{"compound": "a 5-atom Mo cluster on bare Si(100), with buckled dimers (p(2×2))", "system": "lowest form found, unreacted with the surface", "method": "PBEsol", "remark": "the same calculation in r2SCAN+rVV10 missed its lab check; an atom lies within the surface; the intact adatom is only metastable; rests on an intact structure that is metastable against reacting with the surface", "energy gain per atom on clustering of isolated adatoms (positive if clustering is favourable) [eV]": 0.33}